{"compound": "4H-SiC", "system": "C-site Mo (MoC), 4H polytype, hexagonal (h) C site, neutral, Mo relaxed off the site, like an interstitial beside a vacancy", "method": "r2SCAN + T-matrix", "remark": "not checked against measurements", "lowest resonant phonon-scattering frequency, sharp or broad, from the scattering phase shifts [THz]": 5.1}